- defect chalcopyrite HgGa2Se4, uniaxial ε_[001] = +1.5%, ε_⊥ = 0: DFT-PBEsol harmonic mean of the directional hole effective masses 0.214 mₑ, E_strain 0.806 meV atom⁻¹, longitudinal stress in uniaxial tension (+) or compression (−) 0.799 GPa
- Heusler MnNi2Ge (space group Fm-3m), +3% uniaxial strain along [001]: DFT-PBEsol atomic volume 11.7 Å³/atom